Simulation summary

Pt6Ni2Sr4Si7Ge [I-42m, No. 121] by r²SCAN => density of states within about 0.4 eV of the Fermi level 0.492 states/eV per atom, energy of mixing from Sr2NiPt3Si4 and Sr2NiPt3Ge4 in the P-4m2 structure 3.561 meV/atom
AuNi3O [Pm-3m, No. 221], neutral antisite nickel on the gold sublattice (NiAu), 35 atoms per supercell by r2SCAN+rVV10 => density of states within about 0.4 eV of the Fermi level 0.924 states/eV per atom, spin polarisation near the Fermi level -19.47 %, net spin moment of the cell 3.34 μB, largest spin moment on one atom 0.973 μB
IrMn2Sc3Ge3 [Amm2, No. 38] by N12 => density of states within about 0.4 eV of the Fermi level 0.715 states/eV per atom, spin polarisation near the Fermi level -34.66 %, largest spin moment on one atom 1.820 μB
GaHf3C2 [P63/mmc, No. 194], neutral nitrogen interstitial (N(i)), 36 atoms per supercell by HSE06 => density of states within about 0.4 eV of the Fermi level 0.208 states/eV per atom
AuCu3Sn2Bi2 [P3m1], neutral Bi interstitial, 32-atom cell by rev-vdW-DF2 => density of states within about 0.4 eV of the Fermi level 0.347 states/eV per atom
MgZn6Ga2 [Immm], neutral Ga interstitial, 27-atom cell by r2SCAN+D3(BJ)-ATM+SOC => density of states within about 0.4 eV of the Fermi level 0.277 states/eV per atom
Sn3Zr5Si [P63/mcm, No. 193], neutral antisite tin on the silicon sublattice (SnSi), 36 atoms per supercell by r2SCAN+SOC => density of states within about 0.4 eV of the Fermi level 0.544 states/eV per atom
NbFeF6 [Fm-3m, No. 225] by r²SCAN (remark: doubtful: the run may have ended in a false, metastable or unconverged electronic or spin state) => density of states within about 0.4 eV of the Fermi level 0.568 states/eV per atom, spin polarisation near the Fermi level -100 %
Au2Pd5Sb [C2/m, No. 12], neutral oxygen interstitial (O(i)), 32 atoms per supercell by TM => density of states within about 0.4 eV of the Fermi level 0.462 states/eV per atom
Sc3Cu2Ga9 [Immm], neutral Cu vacancy, 42-atom cell by LDA => density of states within about 0.4 eV of the Fermi level 0.366 states/eV per atom
AuZr3 [P4/mmm, No. 123] by GGA-PBEsol => density of states within about 0.4 eV of the Fermi level 0.809 states/eV per atom
W4V8Zr4CN7 [Fmm2, No. 42] by r²SCAN => density of states within about 0.4 eV of the Fermi level 0.462 states/eV per atom, energy of mixing from ZrV2WN2 and ZrV2WC2 in the Pmma structure 2.014 meV/atom
Pd6Ca2Sb3 [P31m, No. 157], indium on the antimony site (InSb), 1/9 substitution by GGA-PBEsol => density of states within about 0.4 eV of the Fermi level 0.437 states/eV per atom
Ir2Ni4GaSi [P-4m2] by LDA => density of states within about 0.4 eV of the Fermi level 1.116 states/eV per atom, spin polarisation near the Fermi level -12.09 %, largest spin moment on one atom 0.320 μB
Al4Pd3Ca2Ge [P-4m2, No. 115] by GAM => density of states within about 0.4 eV of the Fermi level 0.447 states/eV per atom
Ni9ZnGa2 [P4/mmm] by r2SCAN+rVV10 => density of states within about 0.4 eV of the Fermi level 0.728 states/eV per atom, spin polarisation near the Fermi level -52.57 %, largest spin moment on one atom 0.500 μB